## K3CrTe2 [Ibam]
r2SCAN+rVV10 results
computed band gap: 0.8 eV

## NbSc₂LiC₂ [R-3m]
r2SCAN meta-GGA results
density: 3.68 g/cm³
energy above competing phases: 48 meV/atom
states at Fermi level: 0.50 per eV per atom

## Co2NiBe2 [I4/mmm]
r2SCAN meta-GGA results
shear modulus: 112.4 GPa
Young's modulus: 280 GPa

## Co₂CsF₇ [P4/mmm]
r2SCAN+U results
density: 4.17 g/cm³
energy above competing phases: 19 meV/atom

## hexagonal perovskite cesium magnesium trichloride
r2SCAN meta-GGA results
volume: 29 Å³ per atom

## FeNiNa₂O₄ [P2/c]
r2SCAN meta-GGA results
volume: 10 Å³ per atom

## SbAs₂ [P-3m1]
r2SCAN meta-GGA results
remark: metallic, and in good metals electrons carry most of the heat
Debye mean of the sound speeds: 1.86 km/s
highest sound speed in any direction: 4.58 km/s
lowest sound speed in any direction: 1.12 km/s
acoustic impedance of a polycrystal: 18.7 MRayl
least lattice thermal conductivity at 300 K by Cahill's model: 0.43 W/(m K)

## TaNb2Mn3C [Fdd2]
r2SCAN meta-GGA results
net magnetic moment: 0.3 μB per atom

## VCrGeC [P63mc]
GGA-PBE results
volume: 12 Å³ per atom

## Sn₂Cd₃AgLa₃ [P-62m]
r2SCAN meta-GGA results
net magnetic moment: 0.0 μB per atom

## silver tetrafluoroaurate [I4/mcm]
r2SCAN+rVV10 results
formation energy: -1.3 eV per atom

## RhPd2H5 [I-4m2]
r2SCAN, from the elastic constants results
longitudinal sound speed of a polycrystal: 4.93 km/s
shear sound speed of a polycrystal: 1.93 km/s
Debye temperature from the elastic constants: 330 K

## U₃Na₂F₁₂ [P3]
r2SCAN meta-GGA results
remark: the magnetic order is undecided
net magnetic moment: 0.5 μB per atom

## Tm3Co3Ni4B2 [R3m]
GGA-PBE results
density: 10.09 g/cm³
energy above competing phases: 5 meV/atom
states at Fermi level: 0.30 per eV per atom

## K2NaInAs2 [Ibam]
HSE06 hybrid DFT results
computed band gap: 1.4 eV

## Pd₄Ba₂H [F-43m]
r2SCAN meta-GGA results
net magnetic moment: 0.0 μB per atom

## LiMgPtSb [F-43m]
r2SCAN meta-GGA results
formation energy: -0.5 eV per atom

## TaLiOF₄ [I-4]
r2SCAN+rVV10 results
density: 5.21 g/cm³
energy above competing phases: 11 meV/atom
cohesive energy: 5.73 eV/atom

## CaBe4CN2 [P4/mmm]
r2SCAN+rVV10 results
net magnetic moment: 0.0 μB per atom

## KCrSe₂O₈ [C2/m]
r2SCAN meta-GGA results
spin polarisation of a current along its best direction: 0.0 %
largest altermagnetic splitting: 0.00 eV
mean altermagnetic splitting: 0.000 eV

## Li₆OS₂ [P-3m1]
GGA-PBE results
computed least direct gap: 3.37 eV

## AgCs₃F₄ [Pm-3m]
r2SCAN meta-GGA results
net magnetic moment: 0.0 μB per atom

## Mo₂NiO₇ [R-3]
r2SCAN+U, Reuss's bound at 300 K results
Reuss bulk modulus at 300 K by r2SCAN+U: 14 GPa

## NiZrGe half-Heusler
GGA-PBE results
formation energy: -0.8 eV per atom

## FeCuF₆ [R-3]
r2SCAN meta-GGA results
largest atomic moment: 4.06 μB
magnetisation: 0.89 T

## manganese(IV) fluoride [I-42m]
r2SCAN+U results
density: 3.38 g/cm³
energy above competing phases: 20 meV/atom

## Pb3WO6 [Cm]
r2SCAN+rVV10 results
density: 9.09 g/cm³
cohesive energy: 5.20 eV/atom

## BaTaO2(OH)3 [P1]
r2SCAN+rVV10 results
density: 6.22 g/cm³
cohesive energy: 5.47 eV/atom

## BeInAlS4 [Pnma]
r2SCAN meta-GGA results
volume: 19 Å³ per atom

## ZrCe₂O₆ [P-3m1]
r2SCAN meta-GGA results
shear modulus: 88 GPa
Young's modulus: 231 GPa

## Os₂Y₃Si₃ [Cmcm]
r2SCAN meta-GGA results
volume: 19 Å³ per atom

## ReZnF₆ [P4/m]
r2SCAN meta-GGA results
density: 5.09 g/cm³
energy above competing phases: 81 meV/atom
cohesive energy: 4.13 eV/atom